Simulation summary

Q: What does DFT-PBEsol give for the Ta-V-Pd compound Ta4V4Pd (No. 8)?
A: The V/N is 15.3 Å3/atom.

Q: What does DFT-PBEsol give for the Ti-Zn-Ga compound Ti6ZnGa (No. 200)?
A: The V/N is 15.5 Å3/atom.